formula  symmetry  system  method  result
AlBNSb  R3m  -  PET-OMat-S (machine-learned potential)  lowest optical phonon at the zone centre (negative if imaginary) 82.82 cm⁻¹
insizwaite (PtBi₂)  -  -  GGA-PBE  lowest optical phonon at the zone centre (negative if imaginary) 42.02 cm⁻¹
NiAl₂  Fm-3m  -  MACE-MPA-0 (machine-learned potential)  lowest optical phonon at the zone centre (negative if imaginary) 242.6 cm⁻¹
rutile SnO₂  P4₂/mnm  +2.4% shear deformation between [001] and [100]  GGA-PBEsol  lowest optical phonon at the zone centre (negative if imaginary) 102.2 cm⁻¹
RuCu₂Al  Fm-3m  -  GGA-PBEsol  lowest optical phonon at the zone centre (negative if imaginary) 185.3 cm⁻¹
rock-salt LaAs  -  biaxially strained by -2.4% in the (001) plane  GGA-PBE  lowest optical phonon at the zone centre (negative if imaginary) 99.77 cm⁻¹
Mg₂SiO₄  P-3m1  -  PET-OMat-S+D3(BJ) (machine-learned potential)  lowest optical phonon at the zone centre (negative if imaginary) 137.8 cm⁻¹
LiTiO₃  P4mm  -  MACE-MPA-0 (machine-learned potential)  lowest optical phonon at the zone centre (negative if imaginary) 175.3 cm⁻¹
In2AgZn  Fm-3m  -  GGA-PBE  lowest optical phonon at the zone centre (negative if imaginary) 63.19 cm⁻¹
Cs₃BrI₂  I4/mmm  biaxially strained by -0.75% in the (001) plane  GGA-PBEsol  lowest optical phonon at the zone centre (negative if imaginary) 15.88 cm⁻¹; mean electronic relative permittivity 2.825
ScNbH2  Pmmm  +0.8% uniaxial strain along [100]  GGA-PBE  lowest optical phonon at the zone centre (negative if imaginary) 142.0 cm⁻¹
NiO  P4₂/mmc  ε_[100] = -2%, uniaxial  SevenNet-l3i5 (machine-learned potential)  lowest optical phonon at the zone centre (negative if imaginary) 97.00 cm⁻¹